Simulation summary

Rh(Ta) in anosovite-type tantalum(V) nitride (on the 8f site with 6 N neighbours at a mean 2.09 Å) was studied in r²SCAN (remark: the spin is unsure), where its unpaired electron count at charge -2 equals 0.0.
Within r²SCAN, Ta on Zn's site in Zn2SnO4 in P4122 (on the 4a site with 6 O neighbours at a mean 2.13 Å) (remark: a lower state may be missing; the spin is unsure) is found to have an unpaired electron count at charge +3 of 0.0 and an unpaired electron count at charge +2 of 1.
Within r²SCAN, interstitial Co in ceria (CeO2) in Fm-3m (remark: a lower state may be missing) is found to have an unpaired electron count at charge +4 of 1, an unpaired electron count at charge +2 of 3, an unpaired electron count at charge +1 of 2, a μ_Co in the PAW sphere at defect charge state q = +4 of 0.79 μB, a μ_Co in the PAW sphere at defect charge state q = +2 of 2.51 μB and a μ_Co in the PAW sphere at defect charge state q = +1 of 2.16 μB.
Within r²SCAN, W(Zn) in ordered ZnSe0.25S0.75 in P-43m, #215 (an ordered alloy) (remark: the spin is unsure) is found to have an unpaired electron count at charge +2 of 2, an unpaired electron count at charge 0 of 0.0 and a μ_W in the PAW sphere at defect charge state q = +2 of 1.57 μB.